Simulation summary

When the InAl<sub>2</sub>Sb<sub>3</sub> (010) surface in Imm2, No. 44 (thickness t = 13.3 Å) is calculated with TPSS (remark: doubtful: it includes the strain energy of another functional's geometry), the surface energy σ is 0.54 J m⁻². When V<sub>5</sub>S<sub>4</sub> in I4/m, No. 87 is calculated with MS1, the DOS within ~0.4 eV of E<sub>F</sub> is 0.534 states/eV per atom. When the (11-20) surface of AgCuAl3 in P-3m1 (8.4 Å film) is calculated with HSE06, the DOS within ~0.2 eV of E<sub>F</sub> is 0.286 states/eV per atom. When GeSi<sub>7</sub> in Pmma, No. 51 is calculated with evGW0@PBEsol, the calculated largest E<sub>g</sub> near the Fermi energy is 0.741 eV and the calculated ε(lowest unoccupied) − ε(highest occupied) is 0.741 eV. We ran r2SCAN on the (10-10) surface of Li4BaBi2 in R-3m (7.0 Å film) and found that its average nearest-neighbor distance is 2.814 Å and its separation of the closest pair of atoms is 2.574 Å. When In3Ga3P2Sb2As2 in C2 is calculated with MACE-MPA-0+D3(BJ) (machine-learned potential), the polycrystalline longitudinal elastic wave velocity v<sub>l</sub> is 4.256 km s⁻¹, the shear sound speed (polycrystalline) is 2.216 km s⁻¹ and the Debye temperature (elastic) is 247.3 K. We ran r2SCAN on Ba<sub>3</sub>Ga<sub>2</sub>Si<sub>2</sub> in Immm, No. 71 and found that its lattice parameter a is 4.266 Å, its b-axis lattice constant is 5.078 Å and its length of lattice vector c is 19.77 Å. When Ba<sub>6</sub>ScPbO<sub>2</sub> in Fm-3m, No. 225 is calculated with LDA, the E<sub>mix</sub> (ref. Ba<sub>3</sub>ScO and Ba<sub>3</sub>PbO, both Pm-3m) is 36.80 meV per atom.